Computed values

## NiSi2 (space group Fm-3m), randomly placed Cl atoms on Si sites, 2.9 per 100 lattice sites, or 4% of the Si sites
r²SCAN on PBEsol geometries results
remark: many defects may have changed form on relaxing
Fermi-level DOS per atom: 0.26 states/(eV atom)